Computed values

reaction Ru(EtCp)(dmpd)* → Ru(dmpd)* + (EtCp)* on Ru(0001) precovered with 3.8 NH per nm², 1.59 nm² cell, dmpd: 2,4-dimethylpentadienyl / harmonic transition-state theory on optB88-vdW//rev-vdW-DF2 (remark: the same calculation in rev-vdW-DF2 missed its lab check on clean surfaces' barriers; any barrier to entering the layer is left out; the saddle is mainly another motion than the bond's breaking; may be too fast, as any rise to the separated fragments isn't counted) / log10 of the reactive sticking coefficient at 300 °C, neglecting site blocking by the layer: -6.2
breakdown of HCOOH* into HCO* and OH* on an Mo(110) surface carrying a preadsorbed Br layer of 5.3 atoms per nm², surface cell area 1.12 nm² / harmonic transition-state theory on optB88-vdW//rev-vdW-DF2 (remark: the same calculation in rev-vdW-DF2 missed its lab check on clean surfaces' barriers; the layer rearranges into a higher form than its reference, and a lower one may exist; any barrier to entering the layer is left out) / log10 of the reactive sticking coefficient at 300 °C, neglecting site blocking by the layer: 0.0
reaction Rh(acac)3* → Rh(CH3C(O)CHC(CH2)O)(acac)2* + H* on Rh(111) precovered with 23.5 B per nm², 1.57 nm² cell, acac: acetylacetonate / harmonic transition-state theory on RPBE//rev-vdW-DF2 (remark: the layer has a lower arrangement that the search missed; the surface itself rearranges; the search may have missed a lower arrangement of the layer) / log10 of the reaction probability per incident gas molecule at 300 °C: -21.4